{"formula": "Pb₃CdSe₄", "sg": "Pm3̄m, No. 221", "xc": "optB88-vdW", "remark": "doubtful: the cell and its end members may not have kept one structure", "mixing enthalpy with respect to Fm3̄m PbSe and Fm3̄m CdSe [meV/atom]": 43.44}
{"formula": "PbCdSe₂", "sg": "P4/mmm, No. 123", "xc": "SCAN", "remark": "doubtful: it includes the strain energy of another functional's geometry", "mixing enthalpy with respect to Fm3̄m PbSe and Fm3̄m CdSe [meV/atom]": 56.92}